{"compound": "Cl₆RbTa", "space_group": "F4̄3m, cubic", "system": "temperature: 600, doping: 21", "method": "r2SCAN", "conductivity mass with 10²¹ electrons per cm³ at 600 K [mₑ]": 2.70, "complexity factor with 10²¹ electrons per cm³ at 600 K": 2.2, "peak power factor with electrons at 600 K for 10 fs along the best axis [μW/(cm K²)]": 39.9, "conductivity mass with 10²¹ holes per cm³ at 600 K [mₑ]": 2.68, "complexity factor with 10²¹ holes per cm³ at 600 K": 2.4, "peak power factor with holes at 600 K for 10 fs along the best axis [μW/(cm K²)]": 41.6}
{"compound": "β-O₂Pt", "system": "temperature: 600, doping: 21", "method": "r2SCAN", "conductivity mass with 10²¹ electrons per cm³ at 600 K [mₑ]": 2.03, "complexity factor with 10²¹ electrons per cm³ at 600 K": 5.8, "ratio of the best axis's peak power factor with electrons at 600 K to the worst axis's at that doping": 1.2, "complexity factor with 10²¹ holes per cm³ at 600 K": 4.5, "ratio of the best axis's peak power factor with holes at 600 K to the worst axis's at that doping": 2.3}
{"compound": "ClScSe", "space_group": "Pmmn, orthorhombic", "system": "temperature: 600, doping: 21", "method": "r2SCAN", "conductivity mass with 10²¹ electrons per cm³ at 600 K [mₑ]": 1.54, "complexity factor with 10²¹ electrons per cm³ at 600 K": 3.0, "peak power factor with electrons at 600 K for 10 fs along the best axis [μW/(cm K²)]": 75.7, "conductivity mass with 10²¹ holes per cm³ at 600 K [mₑ]": 0.90, "complexity factor with 10²¹ holes per cm³ at 600 K": 0.4, "peak power factor with holes at 600 K for 10 fs along the best axis [μW/(cm K²)]": 31.1}
{"compound": "Cl₆SeTl₂", "space_group": "Fm3̄m, cubic", "system": "temperature: 600, doping: 21", "method": "r2SCAN", "conductivity mass with 10²¹ electrons per cm³ at 600 K [mₑ]": 0.80, "complexity factor with 10²¹ electrons per cm³ at 600 K": 2.2, "peak power factor with electrons at 600 K for 10 fs along the best axis [μW/(cm K²)]": 30.8, "conductivity mass with 10²¹ holes per cm³ at 600 K [mₑ]": 4.02, "complexity factor with 10²¹ holes per cm³ at 600 K": 1.3, "peak power factor with holes at 600 K for 10 fs along the best axis [μW/(cm K²)]": 28.0}
{"compound": "orthorhombic FeSe₂", "system": "temperature: 600, doping: 21", "method": "r2SCAN", "conductivity mass with 10²¹ electrons per cm³ at 600 K [mₑ]": 1.65, "complexity factor with 10²¹ electrons per cm³ at 600 K": 5.6, "ratio of the best axis's peak power factor with electrons at 600 K to the worst axis's at that doping": 1.4, "complexity factor with 10²¹ holes per cm³ at 600 K": 2.3, "ratio of the best axis's peak power factor with holes at 600 K to the worst axis's at that doping": 1.2}
{"compound": "AsCsK₂", "space_group": "Fm3̄m, cubic", "system": "temperature: 600, doping: 21", "method": "r2SCAN", "conductivity mass with 10²¹ electrons per cm³ at 600 K [mₑ]": 0.45, "complexity factor with 10²¹ electrons per cm³ at 600 K": 3.3, "peak power factor with electrons at 600 K for 10 fs along the best axis [μW/(cm K²)]": 25.0, "conductivity mass with 10²¹ holes per cm³ at 600 K [mₑ]": 1.60, "complexity factor with 10²¹ holes per cm³ at 600 K": 4.2, "peak power factor with holes at 600 K for 10 fs along the best axis [μW/(cm K²)]": 59.4}
{"compound": "HfS₃", "space_group": "P2₁/m, monoclinic", "system": "temperature: 600, doping: 21", "method": "r2SCAN", "conductivity mass with 10²¹ electrons per cm³ at 600 K [mₑ]": 0.72, "complexity factor with 10²¹ electrons per cm³ at 600 K": 3.2, "peak power factor with electrons at 600 K for 10 fs along the best axis [μW/(cm K²)]": 82.0, "conductivity mass with 10²¹ holes per cm³ at 600 K [mₑ]": 1.58, "complexity factor with 10²¹ holes per cm³ at 600 K": 2.3, "peak power factor with holes at 600 K for 10 fs along the best axis [μW/(cm K²)]": 85.0}
{"compound": "C₂ClSc₃", "space_group": "P3̄m1, trigonal", "system": "temperature: 600, doping: 21", "method": "r2SCAN", "conductivity mass with 10²¹ electrons per cm³ at 600 K [mₑ]": 0.73, "complexity factor with 10²¹ electrons per cm³ at 600 K": 2.9, "peak power factor with electrons at 600 K for 10 fs along the best axis [μW/(cm K²)]": 47.4, "conductivity mass with 10²¹ holes per cm³ at 600 K [mₑ]": 1.40, "complexity factor with 10²¹ holes per cm³ at 600 K": 6.5, "peak power factor with holes at 600 K for 10 fs along the best axis [μW/(cm K²)]": 116.5}
{"compound": "AlBa₂NbO₆", "space_group": "Fm3̄m, cubic", "system": "temperature: 600, doping: 21", "method": "r2SCAN with spin-orbit coupling", "conductivity mass with 10²¹ electrons per cm³ at 600 K [mₑ]": 1.57, "peak power factor with electrons at 600 K for 10 fs [μW/(cm K²)]": 65.9, "peak power factor with electrons at 600 K for 10 fs along the best axis [μW/(cm K²)]": 65.9, "conductivity mass with 10²¹ holes per cm³ at 600 K [mₑ]": 2.14, "peak power factor with holes at 600 K for 10 fs [μW/(cm K²)]": 67.7, "peak power factor with holes at 600 K for 10 fs along the best axis [μW/(cm K²)]": 67.7}
{"compound": "tellurantimony (Sb₂Te₃)", "system": "temperature: 600, doping: 21", "method": "r2SCAN", "conductivity mass with 10²¹ electrons per cm³ at 600 K [mₑ]": 0.28, "complexity factor with 10²¹ electrons per cm³ at 600 K": 12.4, "peak power factor with electrons at 600 K for 10 fs along the best axis [μW/(cm K²)]": 77.3, "conductivity mass with 10²¹ holes per cm³ at 600 K [mₑ]": 0.28, "complexity factor with 10²¹ holes per cm³ at 600 K": 6.9, "peak power factor with holes at 600 K for 10 fs along the best axis [μW/(cm K²)]": 59.0}
{"compound": "CeNa₂P₂", "space_group": "P3̄m1, trigonal", "system": "temperature: 600, doping: 21", "method": "r2SCAN", "conductivity mass with 10²¹ electrons per cm³ at 600 K [mₑ]": 80.62, "complexity factor with 10²¹ electrons per cm³ at 600 K": 0.1, "peak power factor with electrons at 600 K for 10 fs along the best axis [μW/(cm K²)]": 7.1, "conductivity mass with 10²¹ holes per cm³ at 600 K [mₑ]": 2.12, "complexity factor with 10²¹ holes per cm³ at 600 K": 4.7, "peak power factor with holes at 600 K for 10 fs along the best axis [μW/(cm K²)]": 83.7}
{"compound": "NaLi3TiSe4", "space_group": "P-43m", "system": "temperature: 600, doping: 21", "method": "r2SCAN", "conductivity mass with 10²¹ electrons per cm³ at 600 K [mₑ]": 3.59, "complexity factor with 10²¹ electrons per cm³ at 600 K": 1.3, "peak power factor with electrons at 600 K for 10 fs along the best axis [μW/(cm K²)]": 27.2, "conductivity mass with 10²¹ holes per cm³ at 600 K [mₑ]": 2.26, "complexity factor with 10²¹ holes per cm³ at 600 K": 1.8, "peak power factor with holes at 600 K for 10 fs along the best axis [μW/(cm K²)]": 32.1}
{"compound": "AlH₆La", "space_group": "R3̄m, rhombohedral", "system": "temperature: 600, doping: 21", "method": "r2SCAN", "conductivity mass with 10²¹ electrons per cm³ at 600 K [mₑ]": 0.64, "complexity factor with 10²¹ electrons per cm³ at 600 K": 7.4, "peak power factor with electrons at 600 K for 10 fs along the best axis [μW/(cm K²)]": 78.5, "conductivity mass with 10²¹ holes per cm³ at 600 K [mₑ]": 1.04, "complexity factor with 10²¹ holes per cm³ at 600 K": 3.7, "peak power factor with holes at 600 K for 10 fs along the best axis [μW/(cm K²)]": 49.3}
{"compound": "BaH₆Pt", "space_group": "R3̄m, rhombohedral", "system": "temperature: 600, doping: 21", "method": "r2SCAN", "conductivity mass with 10²¹ electrons per cm³ at 600 K [mₑ]": 0.55, "complexity factor with 10²¹ electrons per cm³ at 600 K": 6.4, "peak power factor with electrons at 600 K for 10 fs along the best axis [μW/(cm K²)]": 96.7, "conductivity mass with 10²¹ holes per cm³ at 600 K [mₑ]": 0.94, "complexity factor with 10²¹ holes per cm³ at 600 K": 2.8, "peak power factor with holes at 600 K for 10 fs along the best axis [μW/(cm K²)]": 40.8}